## Ag2CdSnS4 (Pmn21), Si substituting for Sn, 1 in 4
r2SCAN results
calculated largest energy gap near the Fermi level: 0.943 eV
calculated HOMO-LUMO gap: 0.943 eV

## Pb4SSe3 (No. 123)
LDA results
calculated band gap E_g: 0.3 eV

## Ti4Ir3 (0001) surface (No. 176), 11.0 Å film
HSE06 results
remark: doubtful: it includes the strain energy of another functional's geometry
surface energy per unit area: 2.5 J/m²

## Pt2CoNiAl6 (No. 6)
SG4 results
density of states within about 0.4 eV of the Fermi energy: 0.353 states/eV per atom
ΔH_mix relative to PtNiAl3 (P21/m) and PtCoAl3 (P21/m): -4.458 meV atom⁻¹

## Y2Si2O7 (P21/m), Bi substituting for Si (site 1 of 2), 1 in 8
r2SCAN results
a-axis lattice constant: 5.122 Å
lattice parameter b: 8.150 Å
c: 7.304 Å
average of the 4 shortest interatomic distances from the doping site: 2.090 Å
per-atom volume change ΔV/V_0: 1.908 %

## Mn2AlGaGe2 (No. 74)
r2SCAN results
calculated band gap E_g: 0.0 eV

## Pt3Cu8 (No. 12), Pt-site Fe (FePt) (next to 11 Cu and 1 Pt), 1 in 9
MACE-MPA-0 (machine-learned potential) results
energy of substitution: 0.9 eV

## Sc3RuAg2 (No. 123)
PET-OMAD-S (machine-learned potential) results
Voigt–Reuss–Hill shear modulus: 43.43 GPa
Young's modulus (Voigt–Reuss–Hill average): 113.6 GPa
elastic tensor component C11: 167.4 GPa
elastic tensor component C12: 62.36 GPa
elastic tensor component C13: 76.80 GPa
elastic tensor component C33: 125.1 GPa